Simulation summary

| Crystal | Case | Method | Remark | Result |
|---|---|---|---|---|
| a-In–Ga–Zn–O with cation ratio In:Ga:Zn = 5:1:3 | O atom (bonded to 4 In; to 3 In without the defect; 3.80 Å from the defect) at interstitial H (charge -1; as a hydroxyl; nearest metals In at 2.5 Å, In at 2.5 Å, Zn at 2.5 Å, In at 2.6 Å and In at 2.7 Å) | HSE06 on r2SCAN geometries | such values missed their lab check; a learned potential made the glass; it may ionize in a larger cell; metals trap two of the electrons, and in HSE06 such forms are almost never as stable as charge +1; includes a lasting rearrangement of the glass | quadrupole coupling C_Q of ¹⁷O 4.55 MHz |
| HCO* on Rh(211) at an acac precoverage of 1.7 nm⁻² | 1.78 nm² cell, acac: acetylacetonate | rev-vdW-DF2 | - | net Bader charge on the adsorbate -0.27 e; work function change on adsorption -0.01 eV; highest harmonic wavenumber of the adsorbate 2828 cm-1 |
| glassy CaMgSi<sub>2</sub>O<sub>6</sub> | reaction Si-O + NH3 → Si-NH2 + H-O of one molecule with one Si-O bond, site: 1.68 Å Si–O bond (typical), attacked Si CN 4 (O), leaving O with 2 Si and 1 Ca neighbours at 89° and 124° to the bond, molecule present, not yet reacted | r2SCAN+rVV10 | a learned potential made the glass; other bonds change too | distance from the attacked Si to the leaving O 1.69 Å; distance from the attacked Si to the molecule's N 2.82 Å; distance from the molecule's N to the transferred H 1.02 Å; distance from the leaving O to the transferred H 3.48 Å |
| a-GaZnO (Ga:Zn = 1:2) | O atom (bonded to 1 Ga and 3 Zn; 2.96 Å from the defect) at an O vacancy (charge +2; the missing O was bonded to 1 Ga and 2 Zn; nearest metals Zn at 2.3 Å, Zn at 2.6 Å, Ga at 2.9 Å, Zn at 3.1 Å and Zn at 3.1 Å) | r2SCAN meta-GGA | such values missed their lab check; a learned potential made the glass | quadrupole coupling C_Q of ¹⁷O -1.82 MHz; field-gradient asymmetry η 0.87 |